Calculated properties

When a complex of a vacant Si site and a S substitutional on O in alpha-quartz silicon(IV) oxide (energetically preferred configuration in each charge state) is calculated with r2SCAN (remark: not checked against measurements), the E(0/2-) - E_VBM is 4.48 eV.
We ran DD-r2SCAN on a complex of a Zr substitutional on Al and a F substitutional on O in α-aluminum(III) oxide (space group R-3c, No. 167) (energetically preferred configuration in each charge state) (remark: the spin is unsure; not checked against measurements) and found that its E(0/-) - E_VBM is 7.90 eV, its pressure coefficient of the (0/-1) transition level relative to the valence band maximum is -2 meV/GPa and its rate of change with pressure of EC − ET for the (0/-1) level is 52 meV/GPa.
We ran HSE06 on a complex of a P substitutional on Si and antisite C on the Si sublattice in 4H-carborundum (energetically preferred configuration in each charge state) (remark: not checked against measurements) and found that its E(+/-) - E_VBM is 2.97 eV, its pressure coefficient of the (+1/-1) transition level relative to the valence band maximum is 18 meV/GPa and its rate of change with pressure of EC − ET for the (+1/-1) level is -15 meV/GPa.
When a Tc substitutional on Zn in zinc monoxide (net spin moment: 3 μB for charge +2, 4 μB for charge +1, metastable defect configuration for charge +2) is calculated with DD-r2SCAN, the E(2+/+) - E_VBM is 2.18 eV and the E_CBM - E(2+/+) is 1.17 eV.
When a complex of a P substitutional on Si and an Al substitutional on Si in orthorhombic disilicon dinitride oxide (space group Cmc2_1, No. 36) (energetically preferred configuration in each charge state) is calculated with HSEsol (remark: not checked against measurements), the E(+/0) - E_VBM is 0.16 eV, the pressure coefficient of the (+1/0) transition level relative to the valence band maximum is 16 meV/GPa and the rate of change with pressure of EC − ET for the (+1/0) level is 43 meV/GPa.
We ran rev-vdW-DF2 on the adjacent Co_Mo–O_S complex in free-standing monolayer 2H-MoS2 (remark: such values missed their lab check) and found that its E(-/2-) - E_VBM is 2.59 eV, its E_CBM - E(-/2-) is -0.86 eV and its vacuum-referenced (-1/-2) charge transition level is -3.57 eV.
We ran DD-r2SCAN on Ti on Hf's site next to Y on Hf's site in monoclinic HfO2 (space group P21/c) (in its lowest form at each charge) (remark: the pair may not be bound; not checked against measurements) and found that its E(-/2-) - E_VBM is 4.43 eV, its pressure coefficient of the (-1/-2) transition level relative to the valence band maximum is 26 meV/GPa and its rate of change with pressure of EC − ET for the (-1/-2) level is -18 meV/GPa.
When the Pt interstitial in cubic calcium difluoride is calculated with DD-RSH-CAM (remark: a lower state may be missing; the guest may have taken a host atom's site; spin-orbit coupling matters here, and is left out; less sure for a partly filled d or f shell; the carriers may be the host's own; a charge may not be stable; the host's gap may be too wide; this method missed its lab check), the E(4+/3+) - E_VBM is 4.72 eV and the E_CBM - E(4+/3+) is 8.62 eV.
We ran HSE06 on a Mg substitutional on B in cubic boron nitride (space group F-43m, No. 216) (spin-polarized, total moment 1 μB at charge state 0 and 0 μB at charge state -1) and found that its E(0/-) - E_VBM is 0.62 eV and its E_CBM - E(0/-) is 5.17 eV.
When a B substitutional on Se in cubic ordered Mg0.125Zn0.875Se (space group F-43m, No. 216) (ordered alloy, 16e, Zn×4 at 2.47 Å on average) is calculated with G0W0@r2SCAN + r2SCAN relaxation energies (remark: the host's gap may be too narrow; not converged with the cell's size; not checked against measurements), the E(3+/0) - E_VBM is 1.14 eV.
When Co on Sn's site in rutile SnO2 (space group P42/mnm) (net spin 2 μB at charge +1 and 1 μB at charge 0) is calculated with DD-r2SCAN (remark: the spin is unsure), the E(+/0) - E_VBM is 0.52 eV and the E_CBM - E(+/0) is 3.46 eV.
When a Sn substitutional on Ga in cubic ordered Ga0.25Al0.75P (space group P-43m, No. 215) (alloy with an ordered atomic arrangement) is calculated with r2SCAN with HSE06 band edges + a hydrogenic model with r2SCAN's band mass (remark: not converged with the cell's size; this method missed its lab check), the E(+/0) - E_VBM is 2.16 eV and the E_CBM - E(+/0) is 0.15 eV.
We ran DD-RSH-CAM on the Li interstitial in rhombohedral barium metatitanate (remark: a lower state may be missing; not converged with the cell's size; this method missed its lab check) and found that its E(+/0) - E_VBM is 4.01 eV and its E_CBM - E(+/0) is 1.18 eV.
When Sc on Sr's site in cubic SrTiO3 (space group Pm-3m) is calculated with r2SCAN with HSE06 band edges + a hydrogenic model with r2SCAN's band mass (remark: less sure for a partly filled d or f shell; the host's gap is unsure; this method missed its lab check), the E(+/0) - E_VBM is 3.33 eV and the E_CBM - E(+/0) is 0.00 eV.
We ran HISS on a complex of the Cl interstitial and a Bi substitutional in elemental silicon (spin-polarized, total moment 1 μB at charge state +1 and 0 μB at charge state 0) (remark: it has rearranged away from the named sites; one charge is never the lowest (negative U); the pair isn't bound at some charges; this method missed its lab check) and found that its E(+/0) - E_VBM is 0.66 eV and its E_CBM - E(+/0) is 0.76 eV.
We ran HSE06 on a Pt substitutional on Zr in ordered Hf0.5Zr0.5O2 (space group P-1, No. 2) (alloy with an ordered atomic arrangement) (remark: spin-orbit coupling matters here, and is left out; less sure for a partly filled d or f shell; the host's gap may be too narrow) and found that its E(+/0) - E_VBM is 0.85 eV, its E_CBM - E(+/0) is 4.60 eV, its E(0/2-) - E_VBM is 2.96 eV, its E_CBM - E(0/2-) is 2.49 eV, its E(2-/4-) - E_VBM is 4.69 eV and its E_CBM - E(2-/4-) is 0.76 eV.
When the Ag interstitial in monoclinic Al7BN8 (space group Cm, No. 8) (alloy with an ordered atomic arrangement) is calculated with DD-RSH-CAM (remark: a lower state may be missing; less sure for a partly filled d or f shell; this method missed its lab check), the E(+/0) - E_VBM is 4.10 eV, the E_CBM - E(+/0) is 1.80 eV, the E(0/-) - E_VBM is 4.58 eV and the E_CBM - E(0/-) is 1.32 eV.
When the Ag interstitial in zircon-type hafnium(IV) silicate is calculated with G0W0@r2SCAN + r2SCAN relaxation energies (remark: a lower state may be missing; less sure for a partly filled d or f shell; the carriers may be the host's own; an unsure finite-size correction; a charge may not be stable; the host's gap may be too narrow; not converged with the cell's size; not checked against measurements), the E(3+/2+) - E_VBM is 0.47 eV.
When a Bi substitutional on Al in cubic ordered Ga0.75Al0.25P (space group P-43m, No. 215) (alloy with an ordered atomic arrangement) is calculated with DD-RSH-CAM (remark: spin-orbit coupling matters here, and is left out), the E(2+/+) - E_VBM is 0.78 eV, the E_CBM - E(2+/+) is 1.60 eV, the E(+/0) - E_VBM is 1.33 eV and the E_CBM - E(+/0) is 1.05 eV.
When a Cu substitutional on La in hexagonal lanthanum sesquioxide (spin-polarized, total moment 2 μB at charge state +2 and 1 μB at charge state +1) is calculated with r2SCAN (remark: it has rearranged away from the named sites; the same atoms are lower as another defect; one charge would lose its carrier to a band; the host itself traps this carrier about as well; this method missed its lab check), the E(2+/+) - E_VBM is -0.06 eV and the E_CBM - E(2+/+) is 4.29 eV.
We ran DD-r2SCAN on a vacant Sc site in cubic scandium sesquioxide (Sc site, CN = 6 (O), d_avg = 2.12 Å, M = 0 μB (q = +1), 1 μB (q = 0)) (remark: the spin is unsure; may be a broken-symmetry spin state) and found that its E(+/0) - E_VBM is 1.49 eV and its E_CBM - E(+/0) is 5.22 eV.
We ran DD-RSH-CAM + a hydrogenic model with r2SCAN's band mass on interstitial K in zinc-blende CdTe (space group F-43m) (remark: a lower state may be missing; spin-orbit coupling matters here, and is left out; this method missed its lab check) and found that its E(+/0) - E_VBM is 1.95 eV and its E_CBM - E(+/0) is 0.01 eV.
When the Cu interstitial in zinc-blende Si0.5Ge0.5 (atomically ordered alloy, net magnetization 0 μB/cell (q = +1), 1 μB/cell (q = 0)) is calculated with DD-r2SCAN, the E(+/0) - E_VBM is 0.82 eV and the E_CBM - E(+/0) is 0.28 eV.
We ran r2SCAN+rVV10 + spin-orbit coupling on P on N's site in free-standing monolayer ZrNCl (β) (remark: one charge is never the lowest in HSE06 (negative U); such values missed their lab check) and found that its E(2+/+) - E_VBM is 1.31 eV, its E_CBM - E(2+/+) is 0.88 eV, its vacuum-referenced (+2/+1) charge transition level is -5.63 eV, its E(+/0) - E_VBM is 0.42 eV, its E_CBM - E(+/0) is 1.77 eV and its vacuum-referenced (+1/0) charge transition level is -6.53 eV.
We ran HSE06 on a Zn substitutional on Zr in monoclinic zirconium(IV) oxide (spin-polarized, total moment 0 μB at charge state 0 and 1 μB at charge state -1) (remark: one charge is never the lowest (negative U)) and found that its E(0/-) - E_VBM is 1.81 eV and its E_CBM - E(0/-) is 3.48 eV.
We ran DD-RSH-CAM on a Bi substitutional on Se in monoclinic diarsenic triselenide (4e position, CN = 2 (As), average neighbour distance 2.45 Å) (remark: spin-orbit coupling matters here, and is left out; a charge may not be stable; this method missed its lab check) and found that its E(3+/+) - E_VBM is 0.14 eV and its E_CBM - E(3+/+) is 2.02 eV.
We ran r2SCAN+rVV10 with HSE06 band edges + a hydrogenic model with r2SCAN's band mass on a La substitutional on Ge in triclinic ordered GeSe0.25S0.75 (space group P-1, No. 2) (ordered alloy, Wyckoff position 2i, coordinated by 3 S at an average distance of 2.44 Å) (remark: less sure for a partly filled d or f shell; this method missed its lab check) and found that its E(+/0) - E_VBM is 1.59 eV and its E_CBM - E(+/0) is 0.03 eV.
When a Fe substitutional on Ga in CuAu-I ordered In0.5Ga0.5As (space group P-4m2, No. 115) (spin-polarized, total moment 5 μB at charge state 0 and 4 μB at charge state -1) is calculated with DD-r2SCAN, the E(0/-) - E_VBM is 0.45 eV and the E_CBM - E(0/-) is 0.20 eV.
When Ga on Cd's site in Mg3CdTe4 (space group P-43m) (an ordered alloy) is calculated with DD-RSH-CAM (remark: spin-orbit coupling matters here, and is left out; a charge may not be stable; this method missed its lab check), the E(+/0) - E_VBM is 2.50 eV, the E_CBM - E(+/0) is 0.86 eV, the E(0/-) - E_VBM is 2.52 eV and the E_CBM - E(0/-) is 0.84 eV.
When an Au substitutional on In in cubic ordered In0.25Al0.75As (space group P-43m, No. 215) (alloy with an ordered atomic arrangement) is calculated with G0W0@r2SCAN + r2SCAN relaxation energies (remark: spin-orbit coupling matters here, and is left out; less sure for a partly filled d or f shell; not converged with the cell's size; not checked against measurements), the E(-/2-) - E_VBM is 1.23 eV.
We ran HSE06 on Pd on Ga's site in GaAlSb2 (space group P-4m2) (an ordered alloy) (remark: spin-orbit coupling matters here, and is left out; may be too deep; less sure for a partly filled d or f shell; a lower state may be missing) and found that its E(0/-) - E_VBM is 0.44 eV and its E_CBM - E(0/-) is 0.66 eV.
When a complex of an As substitutional on N and an As substitutional on N in gallium mononitride (spin-polarized, total moment 1 μB at charge state +1 and 0 μB at charge state 0) is calculated with HISS (remark: this method missed its lab check), the E(+/0) - E_VBM is 1.50 eV and the E_CBM - E(+/0) is 2.55 eV.